Formula & Space group & Functional & Remark & Result & experimental value \\
\hline
Ce(SO4)(OH) & P21/c & r2SCAN+U & - & bulk over shear modulus 2.50; longitudinal sound speed 5.33 km/s; transverse sound speed 2.72 km/s; mean sound speed 3.05 km/s; Debye temperature 398 K; minimum lattice thermal conductivity 1.2 W/(m K) & - \\
Sc3RhC4 & C2/m & r²SCAN & - & interband ε2 (3 eV) 11; interband ε2 (5 eV) 9.0 & - \\
BaNiRuP2 & I-4m2 & r²SCAN & - & volume 19.1 Å³ per atom & - \\
TlAlF4 & P4/mmm & r²SCAN & - & bulk over shear modulus 2.15; longitudinal sound speed 4.29 km/s; transverse sound speed 2.30 km/s; mean sound speed 2.57 km/s; Debye temperature 317 K; minimum lattice thermal conductivity 0.85 W/(m K) & - \\
intermetallic V$_4$CrPt$_5$ & P4/mmm, #123 & r²SCAN & - & formation energy -0.60 eV per atom & - \\
Zr$_4$GeC$_2$Bi & P$\bar{6}$m2, #187 & r²SCAN & - & electrons per atom (filled shells, Zr 4d) 3.0; electrons per atom (filled shells, Ge 4s) 1.5; band centre from the Fermi level (filled shells, Ge 4s) -8.55 eV; electrons per atom (filled shells, Ge 4p) 2.8; band centre from the Fermi level (filled shells, Ge 4p) -2.55 eV; electrons per atom (filled shells, C 2p) 3.3 & - \\
GaPSe$_4$ & P$\bar{4}$2c, #112 & r2SCAN+rVV10 & - & field gradient Vzz (Ga) -2.42 ×10²¹ V/m²; field gradient's asymmetry (Ga) 0.05; quadrupole coupling size (Ga) 10.0 MHz; highest NQR line (Ga) 5.00 MHz; field gradient Vzz (P) 0.199 ×10²¹ V/m²; field gradient's asymmetry (P) 0.18 & - \\
intermetallic PtAu$_6$Zn$_{10}$ & P$\bar{3}$1m, #162 & r²SCAN & - & electrons per atom (filled shells, Pt 5d) 9.4; band centre from the Fermi level (filled shells, Pt 5d) -2.98 eV; electrons per atom (filled shells, Au 5d) 9.8; band centre from the Fermi level (filled shells, Au 5d) -5.15 eV; electrons per atom (filled shells, Zn 3d) 10; band centre from the Fermi level (filled shells, Zn 3d) -7.64 eV & - \\
intermetallic La$_5$Cu$_2$Ga$_5$ & C2/m, #12 & r²SCAN & - & reflectance (450 nm) 50 %; reflectance (550 nm) 52 %; reflectance (633 nm) 54 %; reflectance (650 nm) 55 % & - \\
intermetallic FeAuSn$_2$ & P$\bar{3}$m1, #164 & r²SCAN & - & electrons per atom (filled shells, Sn 5p) 2.8; band centre from the Fermi level (filled shells, Sn 5p) -3.31 eV & - \\
NpB$_2$ (neptunium diboride) & P6/mmm, #191 & r²SCAN & - & shear modulus 167 GPa; Young's modulus 372 GPa; Poisson ratio 0.11; density 12.4 g/cm³; hydrostatic bulk modulus 157 GPa; universal anisotropy index 0.19 & density 12.47 g/cm³ (hexagonal, theoretical density) \\
Mg$_3$FeO$_4$ (magnesium iron oxide) & P$\bar{1}$, #2 & HSE & - & calculated least direct gap 3.61 eV & - \\
Ba$_2$NF & I4$_1$/amd, #141 & r²SCAN & - & hole mass (in the ab plane) 0.55 m_e; hole mass (along c) 3.7 m_e & - \\
Rb4MgAs2 & R-3m & r2SCAN+rVV10 & - & electron effective mass 0.24 electron masses & - \\
Sc2NbNi9 & P4/mmm & r²SCAN & - & unscreened plasma energy of free electrons 2.97 eV; least unscreened plasma energy over polarisations 2.92 eV; lowest plasmon 14.67 eV; sunlight absorbed by an opaque piece 39 %; daylight through a 10 nm film 11 %; width of hyperbolic range 0.00 eV & - \\
HfSnAs$_2$ (hafnium tin arsenide) & P$\bar{6}$m2, #187 & r²SCAN & metallic, and in good metals electrons carry most of the heat & bulk over shear modulus 1.43; longitudinal sound speed 3.87 km/s; transverse sound speed 2.33 km/s; mean sound speed 2.58 km/s; Debye temperature 269 K; minimum lattice thermal conductivity 0.58 W/(m K) & - \\